Formula  Space group  Case  Method  Formation energy from the elements [eV atom⁻¹]
Ti2PdIrSiGe  Pm  1 + 1 superlattice  GGA-PBEsol  -0.9
TiPdSi  Pnma  -  GGA-PBEsol  -0.9
Ni2SrBaS6  P-3m1, #164  2 + 2 superlattice  r2SCAN+rVV10  -1.2
TiZrNi2  Pm, #6  1 + 1 superlattice  PET-OMat-S (machine-learned potential)  -0.4
Zn2Rb2AsP  P-6m2, #187  1 + 1 superlattice  GGA-PBEsol  -0.4
SnZnTe2  P63mc  -  optPBE-vdW  -0.3
Sc3Ru2Co  P4/mmm  -  GGA-PBEsol  -0.5